Task: estimate the r2SCAN ΔSCF on HSE06 geometries result for a Zn atom (bonded to 4 O at 1.88 to 2.13 Å; 0.3 Å into the amorphous InGaZn4O7 from the interface) in a stack of amorphous InGaZn4O7 with an amorphous Al2O3 overlayer (remark: atoms' shifts narrowly missed their lab check; one small model of the interface).
Answer: Zn 2p chemical shift from the average binding energy in the bulk-like region of the amorphous InGaZn4O7 0.14 eV